{"formula": "P on Si's site with added H near the interface of HfO2/SiO2 on Si(001)", "case": "top interface SiO₂/Si(001), no. 1, 2.1 Å on the Si side", "xc": "HISS", "remark": "one site in one model; shallow levels aren't counted; includes a wider rearrangement of the stack", "stable charge across the gap of Si [e]": 0.00}